Computed values

When CrTeSe$_{4}$ (C2/m) is calculated with r²SCAN+rVV10, the product of resistivity and electron mean free path along the least favourable axis is 513 ×10⁻¹⁶ Ω m².
We ran r²SCAN on ZnNi2Se3 (P-3m1) and found that its product of resistivity and electron mean free path along the least favourable axis is 51.6 ×10⁻¹⁶ Ω m².
We ran r²SCAN on ReZrSi (P$\bar{6}$2m) and found that its product of resistivity and electron mean free path along the least favourable axis is 63.2 ×10⁻¹⁶ Ω m².
When AuPd$_{4}$Sb (C2/m) is calculated with r²SCAN, the product of resistivity and electron mean free path along the least favourable axis is 18.7 ×10⁻¹⁶ Ω m².
We ran r²SCAN on YPd3Au4 (Immm) and found that its product of resistivity and electron mean free path along the least favourable axis is 26.9 ×10⁻¹⁶ Ω m².
We ran r²SCAN+U+rVV10 on KCuSbI6 (C2) and found that its product of resistivity and electron mean free path along the least favourable axis is 93.8 ×10⁻¹⁶ Ω m².
We ran r²SCAN on intermetallic TbNiIn2 (Cmcm) and found that its product of resistivity and electron mean free path along the least favourable axis is 25.1 ×10⁻¹⁶ Ω m².
When Pt$_{3}$Rh$_{3}$Nb$_{2}$ (Pmmm) is calculated with r²SCAN, the product of resistivity and electron mean free path along the least favourable axis is 19.1 ×10⁻¹⁶ Ω m².
We ran r²SCAN on Y$_{3}$As$_{2}$P (Fddd) and found that its product of resistivity and electron mean free path along the least favourable axis is 112 ×10⁻¹⁶ Ω m².
We ran r²SCAN on Sc$_{5}$CuS$_{4}$ (C2/m) and found that its product of resistivity and electron mean free path along the least favourable axis is 32.8 ×10⁻¹⁶ Ω m².
We ran r²SCAN on Sn$_{3}$Pt$_{2}$PdYLa$_{2}$ (Amm2) and found that its product of resistivity and electron mean free path along the least favourable axis is 50.5 ×10⁻¹⁶ Ω m².
We ran r²SCAN on Zn$_{5}$Ag$_{4}$Mg (P4/mmm) and found that its product of resistivity and electron mean free path along the least favourable axis is 11.4 ×10⁻¹⁶ Ω m².